Task: estimate the PBE result for Cu3SiSe4 [I-42m].
Answer: formation energy -0.29 eV per atom

Q: What does r2SCAN give for Gd1 K1 Si1 Te4 [Pnma, #62]?
A: The formation energy is -0.90 eV per atom.